HSE gives an interstitial silver atom ($\mathrm{Ag_{i}}$) in zinc-blende GeSi in F$\bar{4}$3m (Δμ$_{i}$ = 0 for all elements, relative to the elemental phases) (remark: a lower state may be missing; not checked against measurements) an energy of defect formation with the Fermi level at the gap centre of 2.42 eV, a thermodynamically stable charge state at E$_{F}$ = E$_{VBM}$ + E$_{g}$/2 of 1 e, an energy of formation for net charge +1 with the electron chemical potential at the VBM of 1.88 eV and an energy of formation for net charge 0 with the electron chemical potential at the VBM of 2.94 eV.
DFT-LDA gives monoclinic (P21/c) ZrO2 with Al on 6.25% of the cation sites, Y on 6.25% of the cation sites and compensating vacancies on 3.12% of the O sites (stress-free, one quasi-random Zr28Al2Y2O62 cell) (remark: not checked against measurements) a min(a$_{pc}$, b$_{pc}$, c$_{pc}$) of 5.113 angstrom, an intermediate pseudocubic lattice parameter of 5.159 angstrom and a long-axis lattice parameter of the pseudocubic cell of 5.240 angstrom.
r2SCAN+rVV10 predicts that one Sc atom on free-standing monolayer graphene with a single-hexagon pore of six missing atoms (adsorbed state, relaxed) has a net Bader charge of Sc of 1.89 e, an atomic moment of scandium by Hirshfeld analysis of 0.00 μ_B, a N↑ − N↓ of 0.01 μ_B and a shortest Sc–C interatomic distance of 2.28 angstrom.
harmonic transition-state theory on r2SCAN+rVV10//rev-vdW-DF2 predicts that the reaction Al(N(CH3)2)(Cp)* → Al(N(CH3)2)* + (Cp)* on Al-terminated Al3Ti(110) (remark: the same calculation in rev-vdW-DF2 missed its lab check on barriers; the saddle has no imaginary mode on a rigid slab) has a log₁₀ of the forward rate constant k$_{f}$ (s⁻¹) at 200 °C of 2.2, a log₁₀ of the forward rate constant k$_{f}$ (s⁻¹) at 300 °C of 4.2, a log₁₀ of the forward rate constant k$_{f}$ (s⁻¹) at 400 °C of 5.5 and a log10 of the backward rate constant in site⁻¹ s⁻¹ at 300 °C and unit coverages of 11.4.
r²SCAN predicts that a Ga atom (bonded to 4 O; 3.91 Å from the defect) at interstitial H (charge -1; as a hydroxyl; nearest metals Ga at 2.0 Å, Ga at 2.5 Å, Ga at 2.5 Å, Ga at 3.1 Å and Ga at 3.7 Å) in a-Ga$_{2}$O$_{3}$ (remark: such values missed their lab check; a learned potential made the glass; metals trap two of the electrons, and in HSE06 such forms are almost never as stable as charge +1) has a ⁷¹Ga quadrupole coupling constant (C_Q) of -19.3 MHz and an asymmetry parameter η of the electric field gradient tensor of 0.43.
harmonic transition-state theory on r2SCAN+rVV10//rev-vdW-DF2 gives the reaction CH3N(CH2)CH2* → CH3N(CH)CH2* + H* on Al-terminated RuAl(100) (remark: the same calculation in rev-vdW-DF2 missed its lab check on barriers) a log₁₀ of the forward rate constant k$_{f}$ (s⁻¹) at 200 °C of 1.2, a log₁₀ of the forward rate constant k$_{f}$ (s⁻¹) at 300 °C of 3.4, a log₁₀ of the forward rate constant k$_{f}$ (s⁻¹) at 400 °C of 5.0 and a log10 of the backward rate constant in site⁻¹ s⁻¹ at 300 °C and unit coverages of 8.3.
rev-vdW-DF2//r2SCAN+rVV10 gives the reaction B2H6(g) → BH3* + BH3(g) (dissociative adsorption; one BH3 stays on the C atom) at the two atoms of one dimer (bare Si and bare C) on Si(001)-(2×1):H surface, apart from the reacting sites (cell cross-section 2.36 nm² parallel to the surface) (remark: r2SCAN+rVV10 missed its lab check on barriers; the saddle covers only part of the step) an E$_{a}$ from the adsorbed state of 0.15 eV, a ΔE‡ measured from the infinitely separated reactants of -0.09 eV and an overall energy barrier including desorption (largest rise from any state to a later one) of 0.56 eV.
LAK on r2SCAN geometries gives an O atom (bonded to 3 In and 1 Zn; 2.99 Å from the defect) at an O vacancy holding one H (charge -1; as H on metal; the missing O was bonded to 3 In; nearest metals Ga at 1.6 Å, In at 2.1 Å, In at 2.1 Å, In at 2.2 Å and In at 3.9 Å) in amorphous In-Ga-Zn-O (In:Ga:Zn = 10:1:1) (remark: such values missed their lab check; a learned potential made the glass; it may ionize in a larger cell; metals trap two of the electrons, and in HSE06 such forms are almost never as stable as charge +1) an electric quadrupole coupling constant C_Q of the O-17 nucleus of -1.86 MHz.